DFT results

compound  space group  case  functional  remark  result
mono-Cl-terminated Si(111), one Cl per top-layer Si  -  etch step (*Si)3SiCl + Br(g) → (*Si)2SiBrCl + *Si• (Br• breaking the Si-Si back bond), surface area of 1.15 nm² per cell  HSE06-D3(BJ)//r²SCAN+rVV10  not checked against measurements; without the halogen atom's spin-orbit coupling  E_ads of the reactant prior to reaction (more negative = stronger binding) -0.19 eV; reaction energy from the separated reactants to the product 0.36 eV
vanadium aluminium carbide  P6_3/mmc  vacancy-mediated calcium diffusion, Al-site substitutional–vacancy pair, vacancy also on the Al site  r²SCAN  -  m_Ca, lowest-energy state 0 μ_B; ΔV_rel (ground state) 10.1 Å3; shortest Ca-V distance in the lowest-energy state 2.64 Å; shortest Ca-Al distance in the lowest-energy state 2.86 Å
dissociation of adsorbed AlBrCl into AlCl* and Br* on Al-terminated ZrAl3(110) (D0₂₃ structure)  -  -  optB88-vdW//rev-vdW-DF2  the same calculation in rev-vdW-DF2 missed its lab check  energy barrier for the surface reaction from the adsorbed initial state 0.21 eV
monoclinic ZrO2  P21/c  Ca on Zr's site, charge -1, spin 1/2, about C1 symmetry, nucleus: O with 3 Zr at 2.05 to 2.22 Å, 2.68 Å from the atom with the most spin  r²SCAN on HSE06 geometries  this charge is never the stable one  electric quadrupole interaction constant eQV_zz/h of O-17 -1.68 MHz; Voronoi spin population of the atom 0.075 electrons